Simulation summary

CoCp2 adsorbed on bare Ir(111), coverage 0.98 per nm², intact by r²SCAN+rVV10 (remark: this method missed its lab check; partly dissociated, with a bond stretched by over 18%) => ΔE_ads (negative means binding) -2.29 eV